First-principles data

[AM05] orthorhombic Nb3AsP2 (Imm2), (010) face, film thickness 10.1 Å: work function = 4.30 eV
[DFT (r2SCAN)] orthorhombic LiSi2N3 (Cmc21), (110) face, film thickness 4.6 Å: surface energy = 1.87 J/m2
[MACE-MPA-0 (machine-learned potential)] tetragonal MoTiN (I-4m2) (remark: without LO-TO splitting): highest zone-center phonon = 592 cm-1
[DFT-PBEsol] trigonal Al5InN6 (P3m1), carbon at the nitrogen position (site 4 of 6), 16.7% C substitution: calculated widest gap near the Fermi level = 0.426 eV, calculated gap between filled and empty levels = 0.000 eV
[MEAM (force field)] orthorhombic Cu3Co2 (Immm) (remark: without LO-TO splitting): highest zone-center phonon = 251 cm-1
[DFT (r2SCAN)] trigonal PdTeSe (P3m1), (11-20) face, film thickness 3.9 Å: mean distance to the nearest neighbour = 2.512 Å, distance between the film's outermost nuclei = 2.531 Å, shortest distance between two atoms = 2.503 Å
[DFT-PBE] tetragonal Co2CaGe2 (I4/mmm), (101) face, film thickness 7.4 Å (remark: doubtful): density of states within about 0.2 eV of the Fermi level = 0.570 states/eV per atom
[DFT-PBEsol] tetragonal InTe (I4/mcm), (101) face, film thickness 5.4 Å: ionization potential = 4.67 eV